amorphous ternary oxide containing indium and gallium in a mole ratio of 1 to 2, O atom (neighbours Ga at 1.93 Å (which has 5 O), Ga at 2.04 Å (5 O), In at 2.28 Å (6 O), In at 2.32 Å (6 O)), pristine, quenched model 4 by LAK ΔSCF on r²SCAN geometries (remark: not checked against measurements; a learned potential made the glass) → core-level O 1s binding-energy shift (relative to its element's mean in the defect-free film) 0.41 eV